First-principles data

CuAuZr(100) (I4mm, No. 107), slab thickness = 5.1 Å
functional: r2SCAN+SOC
near-Fermi-level density of states (DOS, window half-width ≈ 0.2 eV): 0.672 states/eV per atom

NiCo5 (P-62m, No. 189)
functional: PBEsol
near-Fermi-level density of states (DOS, window half-width ≈ 0.2 eV): 0.838 states/eV per atom
degree of spin polarisation around EF: -62.33 %
Voigt–Reuss–Hill shear modulus: 120.0 GPa
Young's modulus (Voigt–Reuss–Hill average): 309.4 GPa
C11: 409.1 GPa
C12: 184.7 GPa

Al3CoLa3Si2, thin (10-10)-oriented layer, about 12 Å thick, orientation given in the ordered crystal's axes, with lutetium in place of the outermost lanthanum
functional: HSE06
near-Fermi-level density of states (DOS, window half-width ≈ 0.2 eV): 0.392 states/eV per atom

Ga2CoZr(010) (Cmcm, No. 63), slab thickness = 9.4 Å
functional: r2SCAN
near-Fermi-level density of states (DOS, window half-width ≈ 0.2 eV): 0.740 states/eV per atom

WTaSi (Ima2, No. 46)
functional: r2SCAN
near-Fermi-level density of states (DOS, window half-width ≈ 0.2 eV): 0.645 states/eV per atom

IrZrP(100) (Pnma, No. 62), slab thickness = 6.5 Å
functional: PBEsol
near-Fermi-level density of states (DOS, window half-width ≈ 0.2 eV): 0.483 states/eV per atom

AlIrFeNb(110) (F-43m, No. 216), slab thickness = 8.6 Å
functional: r2SCAN+rVV10
near-Fermi-level density of states (DOS, window half-width ≈ 0.2 eV): 0.647 states/eV per atom
degree of spin polarisation around EF: -19.27 %
highest spin moment of any atom: 2.641 μ_B

HfTiV2O8, (100) film, about 10 Å thick (on the ordered crystal's own axes), with S for the outermost O
functional: HSE06
near-Fermi-level density of states (DOS, window half-width ≈ 0.2 eV): 0.074 states/eV per atom
degree of spin polarisation around EF: 61.96 %
highest spin moment of any atom: 1.277 μ_B